Simulation summary

RPBE//rev-vdW-DF2 gives the surface reaction SiH2I2_ads → SiHI2_ads + H_ads on single-crystal Mo(110) (remark: it probably has a faster way to split; only an estimate, as no saddle converged; a reactant or product has no intact minimum) a transition-state energy relative to the gas-phase reactant of -0.16 eV. rev-vdW-DF2 predicts that the reaction Ru(acac)2(CO)2* → Ru(acac)2(CO)* + CO* on Ru(0001) precovered with 5.7 NH per nm² (1.59 nm² cell, acac: acetylacetonate) (remark: this method missed its lab check on clean surfaces' barriers; any barrier to entering the layer is left out) has a transition-state energy relative to the gas-phase reactant of -2.07 eV.